Simulation summary

Calculations on the aqueous-phase reaction between HBr and Sn(OH)2(CH3)(OSn(OH)2(CH3)) producing SnBr(OH)2(CH3) and Sn(OH)3(CH3) (1 mol dm⁻³ in pure water, undissociated forms, no explicit solvent) with DLPNO-CCSD(T)/CBS//B3LYP-D4 plus ωB97M-V/SMD solvation (remark: checked against only a few measurements) yield a ΔG at 25 °C of -78.7 kJ mol⁻¹.
With r2SCAN, we obtain for an O atom (bonded to 1 In and 2 Ga; 2.55 Å from the defect) at interstitial H (charge -1; as H on metal; nearest metals Ga at 1.6 Å, Zn at 1.8 Å, Ga at 2.9 Å, In at 3.0 Å and Ga at 3.2 Å) in amorphous InGaZnO4 (remark: such values missed their lab check; a learned potential made the glass; usually not the lowest form at this charge) a ¹⁷O NMR quadrupolar coupling parameter C_Q of 5.53 MHz and a η_Q of 0.41.
With RPBE on rescaled r²SCAN geometries, we obtain for interstitial F in WN in Pm-3m (F takes a site of N and pushes that atom out, under 1 bar of F2, if no compound forms) (remark: not checked against measurements; the lowest interstitial has a host atom off its site, which may take a high barrier to reach; in the undisturbed crystal it would dissolve less, bind to vacancies much more strongly and perhaps move faster) a log10 of the equilibrium concentration of dissolved F in atoms per host atom at 800 °C of -2.5.
With r²SCAN+rVV10//rev-vdW-DF2, we obtain for the reaction Pt(MeCp)(CH3)3* → Pt(MeCp)(CH2)(CH3)2* + H* on Si-terminated PtSi(011) (axes b < a < c) (remark: this method puts whole depositions too far uphill) a reaction energy at infinite separation of the adsorbed species of -2.28 eV.
With transition-state theory on r²SCAN+rVV10, we obtain for the reaction C5H9O2* + H2 → tBuCOOH + H* at a full inhibitor layer of pivalic acid (bound by tBuCOOH + OH* → C5H9O2* + H2O; 3.6 per nm²) on amorphous Al2O3 film surface with an areal OH density of 7.2/nm² (at a gas pressure of 10 Pa, in a 1.11 nm² simulation cell) (remark: this method missed its lab check on layers' densities and losses; one patch of a glass that a learned potential made; the slab has a lower form) an Arrhenius activation energy for product desorption into the gas phase at 250 °C of 1.24 eV, a log10 A (s⁻¹) for desorption of the gaseous product at 250 °C of 19.3 and a log10 k_des (k_des in s⁻¹) for the gaseous product at 250 °C of 7.3.
With HSE06+rVV10 on r²SCAN+rVV10 geometries, we obtain for a single Na atom on free-standing graphene with an O-doped divacancy (4 rim C atoms replaced by O) (remark: not checked against measurements) an E_b for penetration through the sheet, from the landing site of 0.95 eV.
Calculations on gaseous VMe2 (name: dimethylvanadium) with ωB97M-V without VV10//ωB97X-D3(BJ) yield a μ_tot of 2.18 D.
With PBEsol on rescaled r²SCAN geometries, we obtain for interstitial I in Cu in Fm-3m (most stable site, I takes a site of Cu and pushes that atom out, I next to 13 Cu, host Cu displaced off the lattice sites, I taken from HI with release of H2) (remark: not checked against measurements; the small cell strains the interstitial, raising its energy) a solution energy without ZPE correction of 5.98 eV and a heat of solution with the ZPE correction calculated in r2SCAN of 5.99 eV.
With BEEF-vdW on rescaled rev-vdW-DF2 geometries, we obtain for Ru-doped W(110) (one substitutional dopant, site 4.4 Å below the surface) (remark: the same calculation in rev-vdW-DF2 missed its lab check on pure metals) an energy to replace one tungsten atom with ruthenium using the elemental solids as reservoirs of 0.77 eV.
Calculations on cleavage through a sheet of interstitial H in the (111) plane of Ge in Fd-3m (7.16 H per nm² or 1 per primitive cell of the plane, neutral cell, cut between atomic planes 2.46 Å apart) with r2SCAN (remark: the electronic state may change as the cut opens; the guests' form in the crystal is probably only metastable) yield a rigid-body separation energy E_sep at a crack opening of 0.25 Å of 0.093 J m-2, a rigid-body separation energy E_sep at a crack opening of 0.33 Å of 0.142 J m-2, a rigid-body separation energy E_sep at a crack opening of 0.45 Å of 0.218 J m-2, a rigid-body separation energy E_sep at a crack opening of 0.65 Å of 0.295 J m-2, a rigid-body separation energy E_sep at a crack opening of 0.9 Å of 0.386 J m-2 and a rigid-body separation energy E_sep at a crack opening of 1.4 Å of 0.481 J m-2.
Calculations on AlH2(Me-amd) adsorbed on Al-terminated RuAl(100) (Me-amd: N,N'-dimethylacetamidinate) with RPBE//rev-vdW-DF2 (remark: the same calculation in rev-vdW-DF2 missed its lab check on binding energies) yield a G_ads (harmonic), 10 Pa, 200 °C of 0.28 eV, a G_ads (harmonic), 10 Pa, 300 °C of 0.60 eV and a G_ads (harmonic), 10 Pa, 400 °C of 0.92 eV.
Calculations on dissolved Co in RuTi in Pm-3m (rich limits set by the pure elements or spontaneous vacancies, ignoring other compounds) with RPBE on r²SCAN geometries (remark: the same calculation in r2SCAN missed its lab check; this route is in doubt) yield an activation energy for Ru-vacancy-mediated diffusion at equilibrium under Ru-rich conditions, referenced to the most stable site of 6.63 eV, an equilibrium E_a for Ti-vacancy-assisted diffusion from the ground-state site, Ru-rich of 4.58 eV, an equilibrium E_a for Ru-vacancy-assisted diffusion from the ground-state site, Ti-rich of 4.82 eV and an activation energy for Ti-vacancy-mediated diffusion at equilibrium under Ti-rich conditions, referenced to the most stable site of 8.70 eV.
With r2SCAN, we obtain for wurtzite GaN ((0001) film at +2% biaxial strain, uniform polarization reversal through the layered hexagonal structure) (remark: the same calculation in r2SCAN+rVV10 missed its lab check; real films switch at far lower fields) an intrinsic coercive field for forward switching, from the steepest slope of the energy path of 39.5 MV/cm and an intrinsic coercive field for backward switching, from the steepest slope of the energy path of 39.5 MV/cm.
Calculations on COOH adsorbed on Si-terminated CoSi2(111) with RPBE//rev-vdW-DF2 (remark: the same calculation in rev-vdW-DF2 missed its lab check) yield an E_f [H2O(g)/CH4(g)/H2(g) reference] of 2.07 eV.
With PBEsol, we obtain for 6-atom Pd nucleus on a Ru(0001) substrate (no reaction with the surface) (remark: the same calculation in r2SCAN+rVV10 missed its lab check; a larger cell may hold a lower, longer shape) an energy of the heaped or upright form less the flat-lying form of 1.56 eV.
With HSE06 on r²SCAN geometries, we obtain for an O atom (neighbours Ga at 1.84 Å (which has 5 O), Ga at 2.09 Å (4 O), Ga at 2.21 Å (6 O), In at 2.27 Å (5 O); 2.27 Å from the defect) at an O vacancy (charge +1; the missing O was bonded to 3 Ga; nearest metals Ga at 1.8 Å, Ga at 2.0 Å, Ga at 2.2 Å, Ga at 3.1 Å and Zn at 3.1 Å) in In-Ga-Zn oxide (amorphous, 1:4:1 metal atomic ratio) (remark: a learned potential made the glass; it may ionize in a larger cell; this form is never the stable one in HSE06) an atomic s spin population ρ_s in the PAW sphere of 0.011 electrons and an α minus β p-electron population in the atom's PAW sphere of 0.057 electrons.